NaMgF3(100) [Pnma], thickness t = 5.5 Å
functional: SevenNet-l3i5 (machine-learned potential)
surface energy: 0.6 J m⁻²

PtNiGe2(100) [Pmn2_1], thickness t = 3.6 Å
functional: MACE-MPA-0 (machine-learned potential)
surface energy: 0.9 J m⁻²

Ag(100) [C2/m], thickness t = 5.9 Å
functional: PBEsol
remark: doubtful: it includes the strain energy of another functional's geometry
surface energy: 1.2 J m⁻²
measured: Ag (Fm-3m): mean surface energy 1.14 J/m² (crystal-vapour)

Fe2As(100) [P4/nmm], thickness t = 3.6 Å
functional: MACE-MPA-0 (machine-learned potential)
surface energy: 1.1 J m⁻²

Mg2CdO3(010) [Immm], thickness t = 4.4 Å
functional: PBEsol
surface energy: 0.8 J m⁻²

Cd2HgSeTe2 [P3m1], (11-20) surface, 6.7 Å film
functional: PET-MAD-S 1.6 (machine-learned potential)
surface energy: 0.3 J m⁻²

RuTe2 [Pa-3], (001) surface, 6.5 Å film
functional: PET-OMAD-S (machine-learned potential)
surface energy: 1.0 J m⁻²

α-quartz GeO2(0001), thickness t = 9.5 Å
functional: AM05
surface energy: 0.6 J m⁻²

fluorite-type CoSi2 [Fm-3m], (111) surface, 9.2 Å film
functional: AM05
remark: doubtful: it includes the strain energy of another functional's geometry
surface energy: 1.8 J m⁻²

Ta2WSi6(001) [C222], thickness t = 6.5 Å
functional: PBE
remark: doubtful: it includes the strain energy of another functional's geometry
surface energy: 2.3 J m⁻²

RhTe2(100) [Pnnm], thickness t = 5.4 Å
functional: PBEsol
surface energy: 1.1 J m⁻²

Re(0001) [P6_3/mmc], thickness t = 6.7 Å
functional: EAM (force field)
surface energy: 2.2 J m⁻²

Pd5Cu2(100) [C2/m], thickness t = 16.4 Å
functional: MEAM (force field)
surface energy: 1.3 J m⁻²

Sr3P4 [Fdd2], (010) surface, 12.9 Å film
functional: optB88-vdW
remark: doubtful: it includes the strain energy of another functional's geometry
surface energy: 0.7 J m⁻²

TiVO4(010) [Cmmm], thickness t = 12.9 Å
functional: r2SCAN
remark: doubtful: it includes the strain energy of another functional's geometry
surface energy: 0.4 J m⁻²

hexagonal Laves phase CaMg2(10-10), thickness t = 5.4 Å
functional: PBEsol
surface energy: 0.7 J m⁻²

SnSiO4 [P-421m], (100) surface, 6.8 Å film
functional: PBE
surface energy: 0.8 J m⁻²

Al2CS(11-20) [R3m], thickness t = 6.9 Å
functional: r2SCAN
remark: doubtful: it includes the strain energy of another functional's geometry
surface energy: 1.3 J m⁻²

Sc3InAlN5(010) [Cm], thickness t = 6.7 Å
functional: PBEsol
surface energy: 1.1 J m⁻²

ordered Ge0.5Si0.5O2(001) [P-42_1m], thickness t = 5.6 Å
functional: rigid-ion Morse (force field)
surface energy: 1.2 J m⁻²

cubic K3Sb [Fm-3m], (110) surface, 11.6 Å film
functional: optB88-vdW
remark: doubtful: it includes the strain energy of another functional's geometry
surface energy: 0.4 J m⁻²

high-temperature clinoenstatite (MgSiO3) [C2/c], (001) surface, 9.9 Å film
functional: PET-OMat-S (machine-learned potential)
surface energy: 1.1 J m⁻²

ScInGa2O6 [P-3m1], (10-10) surface, 11.5 Å film
functional: PBE
remark: doubtful: it includes the strain energy of another functional's geometry
surface energy: 0.9 J m⁻²

WMo [Cmmm], (010) surface, 6.7 Å film
functional: PBEsol
surface energy: 3.4 J m⁻²

Ta2TiC3 [Immm], (001) surface, 9.3 Å film
functional: r2SCAN
surface energy: 3.8 J m⁻²

CdHgZnSe3(11-20) [P3m1], thickness t = 4.2 Å
functional: PET-MAD-S 1.6 (machine-learned potential)
surface energy: 0.3 J m⁻²

NiCu3 [R-3m], (11-20) surface, 7.5 Å film
functional: SevenNet-0 (machine-learned potential)
surface energy: 1.6 J m⁻²

Y2CSe(11-20) [R-3m], thickness t = 7.4 Å
functional: PBE
remark: doubtful: it includes the strain energy of another functional's geometry
surface energy: 1.3 J m⁻²

ZrSiS(100) [P4/nmm], thickness t = 8.9 Å
functional: r2SCAN
surface energy: 1.8 J m⁻²

zinc-blende ZnSe [F-43m], (110) surface, 14.2 Å film
functional: LDA
remark: doubtful: it includes the strain energy of another functional's geometry
surface energy: 0.5 J m⁻²
measured: surface energy 0.6 J/m² ((110) face, fracture energy, fracture experiments)

ordered PtGe0.5Si0.5(100) [Pmn2_1], thickness t = 5.4 Å
functional: PBEsol
surface energy: 1.5 J m⁻²

MnCoSi(010) [Pnma], thickness t = 5.3 Å
functional: r2SCAN
remark: doubtful: it includes the strain energy of another functional's geometry
surface energy: 2.3 J m⁻²